Simulation summary

Task: estimate the HSE06 result for La replacing Y in tetragonal YZnGa2 [P4/mmm] (1/8 substitution).
Answer: substitution energy 0.52 eV